PET-OMat-S (machine-learned potential) predicts that Cd7S2Se2Te3 (C2/m) (remark: without LO-TO splitting) has a maximum zone-center phonon frequency (no LO-TO splitting) of 194 cm-1.

vdW-DF2 predicts that CoTeBr (P3m1) (remark: without LO-TO splitting) has a maximum zone-center phonon frequency (no LO-TO splitting) of 234 cm-1.

GGA-PBEsol gives Ti$_{2}$CrIr$_{2}$NiGa$_{2}$ (P$\bar{4}$m2) (remark: without LO-TO splitting) a maximum zone-center phonon frequency (no LO-TO splitting) of 286 cm-1.

MACE-MPA-0 (machine-learned potential) gives AlInPSb (Pm) (remark: without LO-TO splitting) a maximum zone-center phonon frequency (no LO-TO splitting) of 402 cm-1.

SevenNet-l3i5 (machine-learned potential) predicts that Pb3H4Br2 (P-3m1) (remark: without LO-TO splitting) has a maximum zone-center phonon frequency (no LO-TO splitting) of 884 cm-1.

rVV10 predicts that C$_{6}$H$_{9}$FO$_{4}$ (P2$_{1}$2$_{1}$2$_{1}$) (at a pressure of 4 GPa) (remark: without LO-TO splitting) has a maximum zone-center phonon frequency (no LO-TO splitting) of 3252 cm-1.

GGA-PBEsol gives ScZrBi (P4/nmm) (remark: without LO-TO splitting) a maximum zone-center phonon frequency (no LO-TO splitting) of 236 cm-1.

rVV10 predicts that ordered SnS$_{1.75}$Te$_{0.25}$ (P3m1) (remark: without LO-TO splitting) has a maximum zone-center phonon frequency (no LO-TO splitting) of 317 cm-1.

SevenNet-0+D3(BJ) (machine-learned potential) gives SrRhO$_{6}$I (P312) (remark: without LO-TO splitting) a maximum zone-center phonon frequency (no LO-TO splitting) of 612 cm-1.

PET-MAD-S 1.6 (machine-learned potential) predicts that RbNCO (R3m) (remark: without LO-TO splitting) has a maximum zone-center phonon frequency (no LO-TO splitting) of 2178 cm-1.

PET-MAD-S 1.6+D3(BJ) (machine-learned potential) predicts that Be$_{2}$Cd$_{3}$SSe$_{4}$ (Imm2) (remark: without LO-TO splitting) has a maximum zone-center phonon frequency (no LO-TO splitting) of 513 cm-1.

PET-MAD-S 1.6+D3(BJ) (machine-learned potential) predicts that C7H10N2O2 (P-1) (at 6 GPa) (remark: without LO-TO splitting) has a maximum zone-center phonon frequency (no LO-TO splitting) of 3277 cm-1.

MACE-MPA-0 (machine-learned potential) gives LaMoO$_{4}$ (C2/c) (remark: without LO-TO splitting) a maximum zone-center phonon frequency (no LO-TO splitting) of 692 cm-1.

SevenNet-l3i5 (machine-learned potential) predicts that HgHF (P4/nmm) (remark: without LO-TO splitting) has a maximum zone-center phonon frequency (no LO-TO splitting) of 634 cm-1.

rVV10 gives AtIBr2 (Cmc21) (remark: without LO-TO splitting) a maximum zone-center phonon frequency (no LO-TO splitting) of 146 cm-1.

SevenNet-0 (machine-learned potential) predicts that TaWIr6 (P-6m2) (remark: without LO-TO splitting) has a maximum zone-center phonon frequency (no LO-TO splitting) of 159 cm-1.

MACE-MPA-0+D3(BJ) (machine-learned potential) gives CClSb (I4mm) (remark: without LO-TO splitting) a maximum zone-center phonon frequency (no LO-TO splitting) of 1124 cm-1.

SevenNet-l3i5 (machine-learned potential) gives Mn$_{4}$Fe$_{3}$Ni (P$\bar{4}$m2) (remark: without LO-TO splitting) a maximum zone-center phonon frequency (no LO-TO splitting) of 276 cm-1.

GGA-PBEsol predicts that SrTaSbO$_{6}$ (P312) (remark: without LO-TO splitting) has a maximum zone-center phonon frequency (no LO-TO splitting) of 719 cm-1.

rVV10 gives ordered InTeCl$_{0.5}$Br$_{0.5}$ (Cm) (remark: without LO-TO splitting) a maximum zone-center phonon frequency (no LO-TO splitting) of 274 cm-1.

HSE predicts that La$_{4}$VP$_{2}$Se (P2/m) (remark: not the ground state; without LO-TO splitting) has a maximum zone-center phonon frequency (no LO-TO splitting) of 262 cm-1.

HSE predicts that Rh$_{7}$Zn (Fm$\bar{3}$m) (remark: without LO-TO splitting) has a maximum zone-center phonon frequency (no LO-TO splitting) of 258 cm-1.

MACE-MPA-0 (machine-learned potential) gives CuMg2GaTe4 (I-42m) (remark: without LO-TO splitting) a maximum zone-center phonon frequency (no LO-TO splitting) of 254 cm-1.

PET-OMat-S (machine-learned potential) gives Ti4ZrSiN2 (P-6m2) (remark: without LO-TO splitting) a maximum zone-center phonon frequency (no LO-TO splitting) of 567 cm-1.

PET-OMAD-S (machine-learned potential) predicts that Nb$_{8}$Au (I4/mmm) (remark: without LO-TO splitting) has a maximum zone-center phonon frequency (no LO-TO splitting) of 202 cm-1.

GGA-PBEsol predicts that B$_{5}$PAs$_{3}$Sb (R3m) (remark: without LO-TO splitting) has a maximum zone-center phonon frequency (no LO-TO splitting) of 760 cm-1.

PET-OMat-S (machine-learned potential) gives Al$_{3}$Te$_{4}$ (C2/m) (remark: without LO-TO splitting) a maximum zone-center phonon frequency (no LO-TO splitting) of 313 cm-1.

HISS gives Sc$_{2}$CdGa$_{2}$ (P4/mbm) (remark: without LO-TO splitting) a maximum zone-center phonon frequency (no LO-TO splitting) of 266 cm-1.

SevenNet-0 (machine-learned potential) predicts that ordered Ta$_{0.5}$Nb$_{0.5}$As$_{0.5}$P$_{0.5}$ (Cm) (remark: without LO-TO splitting) has a maximum zone-center phonon frequency (no LO-TO splitting) of 328 cm-1.

PET-OMat-S (machine-learned potential) gives NiCo$_{5}$Ge$_{3}$ (P6$_{3}$/mcm) (remark: without LO-TO splitting) a maximum zone-center phonon frequency (no LO-TO splitting) of 315 cm-1.

PET-OMat-S (machine-learned potential) predicts that NaCaTlSi (F$\bar{4}$3m) (remark: without LO-TO splitting) has a maximum zone-center phonon frequency (no LO-TO splitting) of 172 cm-1.

PET-OMAD-S (machine-learned potential) gives Hf3TiBi2As2 (P3m1) (remark: without LO-TO splitting) a maximum zone-center phonon frequency (no LO-TO splitting) of 278 cm-1.